DFT results

r²SCAN predicts that Sb_C in cubic diamond (carbon) (charge-state-specific ground-state geometry) has a ΔV_rel (q = +1, EF = EV) of 17.3 Å^3, a V_rel (q = +1, EF = CBM) of 18.1 Å^3, a dΔE_f/dε for (001) in-plane biaxial strain (positive in tension), q = +1, εF = 0 at the VBM of -867 meV/% and a dE^f/dε under [110] uniaxial tension, charge state +1, EF = EV of -428 meV/%.

r²SCAN gives a substitutional bismuth atom in aluminum (space group Fm-3m) a relaxation volume V_rel calculated with a supercell of 216 lattice sites of 20.2 Å^3 and a shortest defect–Al distance of 2.96 Å.

DD-r²SCAN gives the (Al_Hf–N_O) defect complex in ferroelectric orthorhombic hafnia (charge-state-specific ground-state geometry) (remark: not checked against measurements) a ΔV_rel (q = +1, EF = EV) of 1.2 Å^3 and a V_rel (q = +1, EF = CBM) of 3.1 Å^3.

HSE gives a vacancy of O in monoclinic ZrO2 (space group P21/c) (in its lowest form at each charge) (remark: not checked against measurements) a ΔV_rel (q = +2, EF = EV) of 0.7 Å^3, a V_rel (q = +2, EF = CBM) of -0.4 Å^3, a dΔE_f/dε for (001) in-plane biaxial strain (positive in tension), q = +2, εF = 0 at the VBM of 61 meV/% and a dE^f/dε under [100] uniaxial tension, charge state +2, EF = EV of 43 meV/%.

DD-r²SCAN gives V_O in rutile tin dioxide (space group P42/mnm, No. 136) (charge-state-specific ground-state geometry) (remark: not checked against measurements) a relaxation volume ΔV_rel of the 0 charge state of -0.5 Å^3, a slope of the defect formation energy versus biaxial strain in the (001) plane (tensile positive) for charge state 0 of 0 meV/% and a strain coefficient of the formation energy for uniaxial stress along [100], tension positive, charge state q = 0 of 0 meV/%.

r²SCAN gives V_Si in orthorhombic iridium monosilicide (space group Pnma, No. 62) (remark: the perfect crystal would probably distort at 0 K; the crystal distorts easily, so it may depend on the cell) a relaxation volume V_rel calculated with a supercell of 96 lattice sites of -4.4 Å^3.

r²SCAN gives C_Si in tetragonal dihafnium silicide (space group I4/mcm, No. 140) a relaxation volume V_rel calculated with a supercell of 192 lattice sites of -10.6 Å^3, a shortest defect–Si distance of 2.23 Å and an off-centre displacement of the C defect atom from its site of 0.35 Å.

r²SCAN predicts that Zr_Ga in beta-gallium(III) oxide (space group C2/m, No. 12) (charge-state-specific ground-state geometry) (remark: not checked against measurements) has a ΔV_rel (q = +1, EF = EV) of 8.3 Å^3, a V_rel (q = +1, EF = CBM) of 15.5 Å^3, a dΔE_f/dε for (001) in-plane biaxial strain (positive in tension), q = +1, εF = 0 at the VBM of -136 meV/% and a dE^f/dε under [100] uniaxial tension, charge state +1, EF = EV of -20 meV/%.

r²SCAN predicts that Cr_B in cubic boron nitride (charge-state-specific ground-state geometry) (remark: not checked against measurements) has a relaxation volume ΔV_rel of the 0 charge state of 10.4 Å^3, a biaxial strain coefficient of the defect formation energy ((001) plane, tensile positive), lowest value over all orientations, charge state 0 of -449 meV/%, a (dE_f/dε_∥)_max over orientations, (001) biaxial strain, tension positive, q = 0 of -377 meV/%, a dE_f/dε for uniaxial stress ∥ [110] (ε > 0 in tension, q = 0, min. over orientations) of -289 meV/% and a strain derivative of the defect formation energy for uniaxial stress along [110] (tensile strain positive), charge state 0, maximum over defect orientations of -162 meV/%.

r²SCAN predicts that V_N in wurtzite aluminum nitride (space group P63mc, No. 186) (charge-state-specific ground-state geometry) (remark: the spin is unsure; not checked against measurements) has a ΔV_rel (q = -1, EF = EV) of 1.2 Å^3, a V_rel (q = -1, EF = CBM) of -5.5 Å^3, a dΔE_f/dε for (001) in-plane biaxial strain (positive in tension), q = -1, εF = 0 at the VBM of -73 meV/%, a strain sensitivity of the defect formation energy under [100] uniaxial tensile stress, signed minimum over orientations (q = -1, Fermi level at VBM) of -51 meV/% and a maximum strain derivative of the defect formation energy over orientations, uniaxial tension along [100], charge state -1, Fermi level at the VBM of 24 meV/%.

r²SCAN gives F bound to the Al vacancy in cubic IrAl (space group Pm-3m, No. 221) (fluorine with 8 Ir and 6 Al in its coordination shell) (remark: the real crystal is probably full of vacancies, unlike this ideal one; rough, from a coarse k-mesh) a relaxation volume of -2.2 Å^3.

DD-r²SCAN predicts that the (N_O–H_i) defect complex in cubic indium(III) oxide (charge-state-specific ground-state geometry) (remark: the pair may not be bound; not checked against measurements) has a ΔV_rel (q = +3, EF = EV) of 12.8 Å^3 and a V_rel (q = +3, EF = CBM) of 29.9 Å^3.

HSE gives V_Mg in periclase (magnesium oxide) (charge-state-specific ground-state geometry) (remark: not checked against measurements) a relaxation volume ΔV_rel of the 0 charge state of 2.4 Å^3.

DD-r²SCAN predicts that Cr_Si in 3C-silicon carbide (charge-state-specific ground-state geometry) (remark: not checked against measurements) has a ΔV_rel (q = +1, EF = EV) of 1.1 Å^3, a V_rel (q = +1, EF = CBM) of 0.8 Å^3, a lower bound over defect orientations of the formation energy change per unit tensile biaxial strain in the (001) plane, charge +1, Fermi level at VBM of -30 meV/%, an upper bound over defect orientations of the formation energy change per unit tensile biaxial strain in the (001) plane, charge +1, Fermi level at VBM of -4 meV/%, a strain sensitivity of the defect formation energy under [110] uniaxial tensile stress, signed minimum over orientations (q = +1, Fermi level at VBM) of -16 meV/% and a maximum strain derivative of the defect formation energy over orientations, uniaxial tension along [110], charge state +1, Fermi level at the VBM of -2 meV/%.

r²SCAN (VASP) gives substitutional Pb on the Ag site at the (111) intrinsic stacking fault in cubic silver (space group Fm-3m, No. 225) a relaxation volume Ω_rel in the bulk-like region distant from the fault of 10.5 Å^3.

DD-r²SCAN predicts that the (As_Ga–H_i) defect complex in zinc-blende gallium arsenide (space group F-43m, No. 216) (charge-state-specific ground-state geometry) has a ΔV_rel (q = +1, EF = EV) of 12.4 Å^3, a V_rel (q = +1, EF = CBM) of 30.6 Å^3, a dΔE_f/dε for (001) in-plane biaxial strain (positive in tension), q = +1, εF = 0 at the VBM of -67 meV/%, a strain sensitivity of the defect formation energy under [110] uniaxial tensile stress, signed minimum over orientations (q = +1, Fermi level at VBM) of -59 meV/% and a maximum strain derivative of the defect formation energy over orientations, uniaxial tension along [110], charge state +1, Fermi level at the VBM of -6 meV/%.

HSE predicts that the (As_Si–C_i) defect complex in diamond cubic silicon (space group Fd-3m, No. 227) (charge-state-specific ground-state geometry) has a ΔV_rel (q = -1, EF = EV) of 6.6 Å^3, a V_rel (q = -1, EF = CBM) of 9.4 Å^3, a lower bound over defect orientations of the formation energy change per unit tensile biaxial strain in the (001) plane, charge -1, Fermi level at VBM of -152 meV/%, an upper bound over defect orientations of the formation energy change per unit tensile biaxial strain in the (001) plane, charge -1, Fermi level at VBM of 153 meV/%, a strain sensitivity of the defect formation energy under [110] uniaxial tensile stress, signed minimum over orientations (q = -1, Fermi level at VBM) of -90 meV/% and a maximum strain derivative of the defect formation energy over orientations, uniaxial tension along [110], charge state -1, Fermi level at the VBM of 109 meV/%.

GGA-PBEsol gives Ga_i in diamond-cubic germanium (space group Fd-3m, No. 227) (ground-state configuration along the migration path) (remark: the same calculation in r2SCAN missed its lab check) a ΔV_rel (q = +1, EF = EV) of 22.1 Å^3 and a V_rel (q = +1, EF = CBM) of 29.2 Å^3.

DD-r²SCAN predicts that S on O's site in alpha-quartz SiO2 (space group P3221) (in its lowest form at each charge) (remark: not checked against measurements) has a relaxation volume ΔV_rel of the 0 charge state of 20.9 Å^3, a slope of the defect formation energy versus biaxial strain in the (001) plane (tensile positive) for charge state 0 of -90 meV/%, a dE_f/dε for uniaxial stress ∥ [100] (ε > 0 in tension, q = 0, min. over orientations) of -62 meV/% and a strain derivative of the defect formation energy for uniaxial stress along [100] (tensile strain positive), charge state 0, maximum over defect orientations of -23 meV/%.

r²SCAN predicts that Ge_Zn in zinc-blende ZnS (charge-state-specific ground-state geometry) (remark: not checked against measurements) has a ΔV_rel (q = +2, EF = EV) of 10.8 Å^3, a V_rel (q = +2, EF = CBM) of 29.6 Å^3, a dΔE_f/dε for (001) in-plane biaxial strain (positive in tension), q = +2, εF = 0 at the VBM of -43 meV/% and a dE^f/dε under [110] uniaxial tension, charge state +2, EF = EV of -22 meV/%.

r²SCAN predicts that the (Ru_Cu–V_Cu) defect complex in cubic copper (space group Fm-3m, No. 225) (ground-state configuration along the migration path) (remark: a rival form or path lies close; the same calculation in PBEsol missed its lab check) has a relaxation volume of -0.9 Å^3.

r²SCAN predicts that Sb_Ti in C54-titanium disilicide (remark: not checked against measurements) has a relaxation volume of 12.7 Å^3, a dE_f/dε for biaxial strain in the (001) plane, tension positive of -116 meV/% and a formation energy change per unit tensile strain under [100] uniaxial stress of -14 meV/%.

RPBE gives the (Ga_Ti–V_Ti) defect complex in α-titanium (space group P63/mmc, No. 194) (ground-state configuration along the migration path) (remark: a rival form or path lies close; the same calculation in PBEsol missed its lab check) a relaxation volume of -9.7 Å^3.

r²SCAN predicts that Re_Al in tetragonal Re2Al (space group I4/mmm, No. 139) has a relaxation volume V_rel calculated with a supercell of 216 lattice sites of 1.2 Å^3, a shortest defect–Re distance of 2.66 Å and a net atomic charge of the Re defect atom from Bader analysis of -0.23 e.